Calculated properties

We ran r²SCAN+rVV10 on the ligand transfer F* + CH3OH → OCH3* + HF, which hands OCH3 to a top Si atom (originally bonded to 3 O and 1 F) on α-cristobalite SiO2(101) at a surface fluorine density of 4.9 nm⁻² (1.63 nm² cell) and found that its r(O-Si) at the TS, bond formed is 1.73 Å, its r(H-F) at the TS, bond formed is 1.22 Å, its hydrogen-oxygen distance in the transition-state geometry, for the bond that breaks is 1.13 Å, its fluorine-silicon distance in the transition-state geometry, for the bond that breaks is 2.05 Å and its lower limit of the imaginary vibrational frequency at the transition state is 548 1/cm.